DFT results

compound & case & method & remark & quadrupole coupling C_Q of ⁶⁷Zn [MHz] \\
\hline
amorphous GaZnO_x (Ga/Zn = 1/1) & Zn atom (bonded to 4 O; 3.71 Å from the defect) at an O vacancy (charge +2; the missing O was bonded to 2 Ga and 2 Zn; nearest metals Ga at 2.5 Å, Zn at 2.6 Å, Zn at 3.0 Å, Ga at 3.1 Å and Zn at 3.1 Å) & LAK on r2SCAN geometries & such values missed their lab check; a learned potential made the glass & -16.5 \\
a-InGaZnO$_{4}$ (low density, 5.24 g/cc) & Zn atom (bonded to 4 O at 1.86 to 2.17 Å), non-defective cell, melt-quench realization 2 & LAK on r2SCAN geometries & such values missed their lab check; a learned potential made the glass & -38.9 \\